First-principles data

With PBEsol+DMFT, we obtain for a (100) film of Rh₃Cr (thickness ~8 Å, Ga replacing the outermost Cr atoms) a largest long-lived d-shell local moment in the paramagnetic state of 1.202 μB, a max. d-shell μ_inst of 2.384 μB and a quasi-particle mass in units of the bare band mass of 1.507.
Calculations on AlCu₂Pt(110) (F-43m) (slab thickness = 8.4 Å) with MACE-MPA-0 (machine-learned potential) yield a surface formation energy of 1.27 J/m^2.
Calculations on a (0001) film of Fe₂Ru₂V₃ (thickness: approx. 12 Å, indexing: ordered cell, substitution: Cu for outermost Fe) with GAM (remark: doubtful) yield a net spin moment of 0.09 μB per atom.
With r2SCAN+SOC, we obtain for Se_S (4-fold site) in VTiS₃ (P2₁/m) (1 in every 18 substituted) a D(E) averaged from about 0.4 eV below to about 0.4 eV above EF of 0.639 states/eV per atom.